formula & symmetry & method & remark & ΔH$_{f}$ [eV/atom] \\
\hline
WPbS$_{2}$Se$_{2}$ & P3m1, trigonal & rev-vdW-DF2 & - & -0.12 \\
SnGeTe$_{2}$ & Pmc2$_{1}$, orthorhombic & rVV10 & - & -0.17 \\
Sc2AgGeN4 & P-6m2 & DFT (PBE) & - & -0.69 \\
Zr$_{10}$Pb$_{7}$ & P$\bar{3}$1m, trigonal & DFT (PBEsol) & - & -0.35 \\
ZrTiS$_{3}$Se & P3m1, trigonal & rev-vdW-DF2 & - & -1.51 \\
SnSi2CGe2 & P3m1 & optB88-vdW & doubtful: it includes the strain energy of another functional's geometry & 0.37 \\
PbZnSTe & R3m, rhombohedral & DFT (PBEsol) & - & -0.33 \\
WTi$_{3}$O$_{8}$ & Cm, monoclinic & DFT-LDA & - & -3.10 \\
CaIn$_{2}$AsP & P6$_{3}$mc, hexagonal & DFT (PBE) & - & -0.61 \\
WMo$_{2}$N$_{3}$ & P$\bar{6}$m2, hexagonal & SevenNet-0 (machine-learned potential) & - & -0.40 \\
B$_{2}$NP & Cmm2, orthorhombic & rSCAN & doubtful: it includes the strain energy of another functional's geometry & -0.33 \\
P$_{2}$TaNbO$_{8}$ & Pm, monoclinic & optB88-vdW & doubtful: it includes the strain energy of another functional's geometry & -2.24 \\
TaGe & F-43m & DFT (PBE) & - & 1.07 \\
TiSnS$_{2}$Se$_{2}$ & Pm, monoclinic & PBE+D3(BJ) & - & -0.78 \\
SnGeSe$_{4}$ & P$\bar{3}$m1, trigonal & r2SCAN+D3(BJ) & - & -0.28 \\
Sn$_{2}$PF & Pmn2$_{1}$, orthorhombic & BLYP & doubtful: it includes the strain energy of another functional's geometry & -0.78 \\